La3CdO4 [Pm-3m], P substituting for O (next to 6 La), 12.5% P; PBEsol; average DOS within approximately ±0.4 eV of the Fermi level 0.348 states/eV per atom